First-principles data

MS2 run on Mn₇Ge (manganese germanide) [Fm3̄m, #225] finished: magnetic moment = 3.15 μB/atom
r2SCAN meta-GGA run on Co₃Cu₂AgSb₆ (cobalt copper silver antimonide) [R3̄, #148] finished: atomic volume = 18.6 Å3/atom
DFT (PBEsol) run on PbReF6 [R-3m] finished: c44 = 16.26 GPa, largest atomic spin magnetic moment = 1.679 Bohr magnetons, polycrystalline Poisson's ratio ν (Hill average) = 0.424, longitudinal sound velocity vl (polycrystalline) = 3.196 km s⁻¹, vt (polycrystal) = 1.162 km s⁻¹, θD^el = 163.9 K
PET-MAD-S 1.6 (machine-learned potential) run on GeNb2C2Sn [I-4m2] (remark: doubtful: it relaxed to a cell whose proportions differ from the given one's by over 8%) finished: lowest optical phonon frequency at Γ (imaginary shown as negative) = -33.32 1/cm
DFT (PBEsol) run on PbGeSi4N8 [I-4], +1.5% shear strain between [100] and [001] finished: calculated energy band gap = 1.79 eV
r²SCAN+D3(BJ) run on HfSnSe₄ (hafnium tin selenide) [P3̄m1, #164] (remark: without LO-TO splitting) finished: highest Γ-point phonon frequency = 263 1/cm
LAK run on intermetallic MgTaRh₂ [Fm3̄m, #225] finished: formation enthalpy = -0.62 eV atom⁻¹
DFT-LDA run on ScIr2Al [Fm-3m], on the lattice of ScIr2Cd finished: polycrystalline Poisson's ratio ν (Hill average) = 0.255, longitudinal sound velocity vl (polycrystalline) = 4.624 km s⁻¹, vt (polycrystal) = 2.651 km s⁻¹, θD^el = 349.4 K
DFT (PBEsol) run on intermetallic Ta₅Fe [Cmmm, #65], ↑↓↑↓ spin stacking of (110) planes finished: calculated energy band gap = 0.00 eV
r2SCAN meta-GGA run on Au₃TeSe₃Br [R3m, #160] finished: me* = 0.47 mₑ
HSE06+D3(BJ) run on C12H12CrO6 [R3], at 1.5 GPa (remark: doubtful: the result may have an error that comes from the set-up or the analysis) finished: me* = 3.47 mₑ
HLE17 run on C₁₂H₃₀I₄N₂ [C2/m, #12] (remark: doubtful) finished: harmonic mean of the directional hole effective masses = 3.659 mₑ
DFT (PBEsol) run on BaRh₃Ge₂ (barium rhodium germanide) [P6/mmm, #191] finished: formation enthalpy = -0.69 eV atom⁻¹
r2SCAN meta-GGA run on intermetallic Ni₃Sn [P6₃/mmc, #194], uniaxial strain ∥ [112̄0]: +3% finished: density of states N(E) averaged over approximately EF ± 0.2 eV = 0.606 states/eV per atom, E_strained − E_unstrained = 6.667 meV atom⁻¹, σ (uniaxial, tension positive) = 5.428 GPa
DFT (PBEsol) run on CaTa2O6 [P4/mmm], on the lattice of SrTa2O6 finished: c33 = 422.8 GPa, c44 = 59.17 GPa, polycrystalline Poisson's ratio ν (Hill average) = 0.289, longitudinal sound velocity vl (polycrystalline) = 6.941 km s⁻¹, vt (polycrystal) = 3.784 km s⁻¹, θD^el = 525.3 K
DFT (PBEsol) run on Ti₅NbAl₂C₄ (titanium niobium aluminum carbide) [P3m1, #156] finished: atomic volume = 12.5 Å3/atom
rVV10 run on ZrTaSnS6 [Cm] finished: density of states N(E) averaged over approximately EF ± 0.2 eV = 0.275 states/eV per atom
PET-OMat-S (machine-learned potential) run on intermetallic K₂In₃ [I4/mmm, #139] finished: formation enthalpy = -0.12 eV atom⁻¹
r2SCAN meta-GGA run on LaScPtCoZn4 [Amm2] finished: theoretical density = 8.112 g/cc, average nearest-neighbor distance = 2.518 Å, length of lattice vector a = 7.505 Å, b-axis length = 3.977 Å, lattice parameter c = 9.594 Å, avg. NN distance at the Co site (9 neighbors) = 2.582 Å
r2SCAN meta-GGA run on HfSnO₄ (hafnium tin oxide) [P4̄m2, #115] finished: length of lattice vector a = 3.560 Å, lattice parameter c = 5.324 Å, theoretical density = 8.889 g/cc, average nearest-neighbor distance = 2.031 Å, shortest Sn nearest-neighbour distance = 2.038 Å, longest Sn–neighbour distance in the first coordination sphere = 2.038 Å
WC run on RuWO₄ (ruthenium tungsten oxide) [Cmmm, #65] finished: density of states N(E) averaged over approximately EF ± 0.2 eV = 0.472 states/eV per atom
HSE06 hybrid DFT run on Ta₂Ag₂MgBaO₈ [P3̄, #147] finished: calculated minimum direct band gap = 4.197 eV
HSE06 hybrid DFT run on CuGa₄MnSe₈ (copper gallium manganese selenide) [R3m, #160] finished: density of states N(E) averaged over approximately EF ± 0.4 eV = 0.137 states/eV per atom, spin polarization around the Fermi energy = 94.93 %, largest atomic spin magnetic moment = 4.290 Bohr magnetons
DFT (PBEsol) run on BaSrZn₂Si₂ (barium strontium zinc silicide) [P6̄m2, #187] finished: atomic volume = 24.5 Å3/atom